{"compound": "BiSeBr", "space_group": "P3m1", "system": "isolated sheet, layer count 4", "method": "HLE17", "electron band mass [m0]": 0.33}
{"compound": "CsHgBiF₆", "space_group": "P312", "method": "LDA", "remark": "doubtful", "electron band mass [m0]": 4.84}
{"compound": "ZnCoTe₂O₆", "space_group": "P2₁/c", "method": "r2SCAN", "electron band mass [m0]": 4.40}
{"compound": "PbSnSSe", "space_group": "P2₁/m", "method": "r2SCAN", "remark": "doubtful", "electron band mass [m0]": 0.16}